{"compound": "Al3Zn4La2Si", "space_group": "C222", "system": "Zn-site Au (Au_{Zn}) (site 2 of 3), 1 in 12", "method": "PBEsol", "density of states within about 0.4 eV of the Fermi energy [states/eV per atom]": 0.302}